Computed values

Compound  Space group  Functional  Cell volume per atom [Å^3/atom]
cubic Sc$_{3}$Ga  Pm$\bar{3}$m  mBEEF  21.4
orthorhombic Fr$_{2}$CuAgTiSe$_{4}$  C222  hybrid DFT (HSE06)  30.9
rhombohedral Mg$_{2}$SCl$_{2}$  R$\bar{3}$m  r2SCAN+D3(BJ)  20.0
monoclinic Sc$_{4}$PAsBi$_{2}$  P2/m  hybrid DFT (HSE06)  22.9
rhombohedral Cd$_{4}$HgSTe$_{4}$  R3m  N12  32.7
tetragonal Ag$_{2}$GeSn  P4/mmm  SCAN+rVV10  19.3
orthorhombic MgZrTiO$_{5}$  Cmc2$_{1}$  PET-OMat-S+D3(BJ) (machine-learned potential)  12.5
orthorhombic Pb$_{4}$SeTe$_{3}$  Cmmm  DFT (PBEsol)  32.2
Ag4SiGeSe2S4  Cm  SevenNet-l3i5 (machine-learned potential)  23.9
rhombohedral HfZrCrMo$_{3}$  R3m  PET-OMat-S (machine-learned potential)  17.4
tetragonal KRbSr$_{2}$Bi$_{2}$  P4mm  DFT (r2SCAN)  47.1
trigonal CaInP  P3m1  DFT (r2SCAN)  26.0